gaseous SOF3 (name: trifluorooxosulfur) was studied in binary-encounter-Bethe (BEB) theory on G0W0 levels//ωB97X-D3(BJ) (remark: this method missed its lab check), where its peak total electron-impact ionisation cross-section equals 7.49 Å².
Within RPBE//rev-vdW-DF2, Si₂H₆* decomposition to 2 SiH₃* on the acetylacetonate-covered Ir(111) surface (3.1 ligands/nm²) (1.61 nm² cell, acac: acetylacetonate) (remark: the layer has a lower arrangement that the search missed; the layer rearranges into a higher form than its reference, and a lower one may exist; the search may have missed a lower arrangement of the layer; the path may rise further; any barrier to entering the layer is left out; only an estimate, as no saddle converged) is found to have a transition-state energy relative to the gas-phase reactant of 1.82 eV.
Al(CH₃CH(CH₂)CH₃)2(Cp)* → Al(CH₃CH(CH₂)CH₃)(Cp)* + CH₃CH(CH₂)CH₃* on the Al/Rh-terminated RhAl(110) surface was studied in r2SCAN+rVV10//rev-vdW-DF2 (remark: the same calculation in rev-vdW-DF2 missed its lab check; an adsorbate's ring lies on the surface, and has nearly left its metal), where its activation barrier relative to the adsorbed reactant equals 0.34 eV.
Within DD-RSH-CAM, Si on Sb's site in Al8SbAs7 (space group F-43m) (an ordered alloy) (remark: may be too deep; this method missed its lab check) is found to have a charge-state transition level (0/-) referenced to the VBM of 0.37 eV and a charge-state transition level (0/-) under the CBM of 1.41 eV.